Computed values

GGA-PBE predicts that PbSiP2 in No. 156 (remark: doubtful: it includes the strain energy of another functional's geometry) has a heat of formation of 0.1 eV per atom.
PBE+U predicts that Ba3MgCrO6 in C2/c has a heat of formation of -2.8 eV per atom.
GGA-PBEsol gives ordered Na0.5Li0.5Cl in No. 123 a heat of formation of -1.8 eV per atom.
GGA-PBE gives Sc2TiGeO7 in No. 36 a heat of formation of -2.7 eV per atom.